Calculated properties

PBEsol predicts that a Ca_Sr center in Sr2Rh3Sn [R-3m, #166] (1 in every 8 substituted) has a substitution energy E_sub of -0.3 eV. HSE06 predicts that Se substituting for Te in Co2PtTe4 [I41/amd] (1 in 16) (remark: doubtful: it includes the strain energy of another functional's geometry) has a substitution energy E_sub of 0.0 eV. PET-OMAD-S (machine-learned potential) predicts that an Au_Ag center in Ba3Ag2 [R-3, #148] (1 in every 12 substituted) has a substitution energy E_sub of -0.9 eV. r2SCAN predicts that a Sn_Mg center in Mg4Pd3In [P4/mmm, #123] (1 in every 16 substituted) has a substitution energy E_sub of 0.4 eV. PET-OMat-S (machine-learned potential) gives Nb substituting for Mo in Sn2Mo2S7Te [Cm] (1 in 6) a substitution energy E_sub of -0.8 eV. optPBE-vdW predicts that a S_Te center in ordered GaTe0.25Se0.75 [Pmn21, #31] (1 in every 4 substituted) has a substitution energy E_sub of -0.8 eV. SCAN+rVV10 predicts that a C_O center (site 3 of 3) in KBa3Nb4O12 [P4/mmm, #123] (1 in every 24 substituted) (remark: doubtful: it includes the strain energy of another functional's geometry) has a substitution energy E_sub of 6.3 eV. HSE06 predicts that Mn substituting for Ni in Ni2Zn3Ge [Fd-3m] (1 in 8) has a substitution energy E_sub of 1.2 eV. PBEsol gives a Cl_S center (site 3 of 3) in AgHg2BS4 [Pmn21, #31] (1 in every 16 substituted) a substitution energy E_sub of 0.5 eV. BEEF-vdW predicts that As substituting for Sb in Zr5TaSb2 [C2/c] (1 in 8) (remark: doubtful: it includes the strain energy of another functional's geometry) has a substitution energy E_sub of -0.4 eV. PET-OMAD-S (machine-learned potential) gives a Nb_Ti center (next to 3 Se and 3 Te) in Ti2Pd3Te8Se2 [P3m1, #156] (1 in every 6 substituted) (remark: doubtful: it includes the strain energy of another functional's geometry) a substitution energy E_sub of 1.1 eV. PBEsol gives a B_P center in Zr4CuP [P4/mcc, #124] (1 in every 4 substituted) a substitution energy E_sub of 2.2 eV.